Computed values

Q: What does r2SCAN+rVV10 give for potassium copper niobium sulfide (K₃Cu₃Nb₂S₈) (C2/c, no. 15)?
A: The Pugh's ratio B/G is 1.86, the longitudinal acoustic velocity is 3.33 km/s, the transverse sound velocity is 1.87 km/s, the average sound velocity is 2.08 km/s, the T_Debye is 213 K and the minimum phonon thermal conductivity is 0.47 W/m-K.

Q: What does r²SCAN give for aluminum hafnium oxide (Al₂HfO₅) (Cmcm, no. 63)?
A: The Pugh's ratio B/G is 2.09, the longitudinal acoustic velocity is 7.04 km/s, the transverse sound velocity is 3.81 km/s, the average sound velocity is 4.25 km/s, the T_Debye is 568 K and the minimum phonon thermal conductivity is 1.6 W/m-K.

Q: What does r²SCAN give for TiCo4Cu (F-43m) (remark: metallic, and in good metals electrons carry most of the heat)?
A: The Pugh's ratio B/G is 2.75, the longitudinal acoustic velocity is 5.73 km/s, the transverse sound velocity is 2.83 km/s, the average sound velocity is 3.18 km/s, the T_Debye is 413 K and the minimum phonon thermal conductivity is 1.2 W/m-K.

Task: estimate the r²SCAN result for the Sc-Co-Cu compound Sc₃CoCu (Fmmm, no. 69) (remark: metallic, and in good metals electrons carry most of the heat).
Answer: Pugh's ratio B/G 3.54, longitudinal acoustic velocity 4.87 km/s, transverse sound velocity 2.20 km/s, average sound velocity 2.49 km/s, T_Debye 283 K and minimum phonon thermal conductivity 0.75 W/m-K

Task: estimate the r2SCAN+rVV10 result for Sn5BiSb4 (I4/mmm) (remark: metallic, and in good metals electrons carry most of the heat).
Answer: Pugh's ratio B/G 1.92, longitudinal acoustic velocity 3.69 km/s, transverse sound velocity 2.04 km/s, average sound velocity 2.28 km/s, T_Debye 221 K and minimum phonon thermal conductivity 0.46 W/m-K

Q: What does r²SCAN give for titanium copper silicide (TiCuSi) (P6̄2m, no. 189) (remark: metallic, and in good metals electrons carry most of the heat)?
A: The Pugh's ratio B/G is 1.52, the longitudinal acoustic velocity is 7.09 km/s, the transverse sound velocity is 4.20 km/s, the average sound velocity is 4.65 km/s, the T_Debye is 579 K and the minimum phonon thermal conductivity is 1.5 W/m-K.

Q: What does r²SCAN give for Na5Sm4Si4O16F (I-4)?
A: The Pugh's ratio B/G is 2.27, the longitudinal acoustic velocity is 5.98 km/s, the transverse sound velocity is 3.15 km/s, the average sound velocity is 3.52 km/s, the T_Debye is 451 K and the minimum phonon thermal conductivity is 1.3 W/m-K.

Task: estimate the r²SCAN result for Ti2CrCo (P4/mmm) (remark: metallic, and in good metals electrons carry most of the heat).
Answer: Pugh's ratio B/G 1.58, longitudinal acoustic velocity 6.52 km/s, transverse sound velocity 3.81 km/s, average sound velocity 4.23 km/s, T_Debye 525 K and minimum phonon thermal conductivity 1.4 W/m-K